{"compound": "F-43m BAs(110) on Imma Zn2SnO4(010) [spinel (110)]", "method": "r2SCAN+rVV10 with HSE06 band edges", "band offset VBM(BAs) − VBM(Zn2SnO4) [eV]": 2.18, "band offset CBM(BAs) − CBM(Zn2SnO4) [eV]": 1.12}